{"formula": "MgO", "sg": "Fm-3m", "case": "Cd on Mg's site, charge 0, atom: Mg with 6 O at 2.01 to 2.11 Å, 4.2 Å from the defect", "xc": "PBEsol ΔSCF on r2SCAN geometries", "remark": "such values missed their lab check, which had only other elements; the frozen core may make Mg's shifts 10 to 20% too large", "EB(Mg 2p) − EB(Mg 2p, perfect crystal) [eV]": -0.16}
{"formula": "GaP", "case": "defect pair of a Mg dopant on a Ga site and a Si dopant on a Ga site, charge 0, atom: Mg with 4 P at 2.45 to 2.50 Å, part of the defect", "xc": "r2SCAN ΔSCF", "remark": "such values missed their lab check, which had only other elements; one k-point can split like atoms by about 0.3 eV; the frozen core may make Mg's shifts 10 to 20% too large", "Mg 2p BE shift referenced to the magnesium-on-gallium defect with charge -1 [eV]": 0.38, "Mg 2p initial-state CLS vs. Mg_Ga (q = -1) [eV]": 0.37, "final-state component of the Mg 2p CLS (vs. Mg_Ga with q = -1) [eV]": 0.01}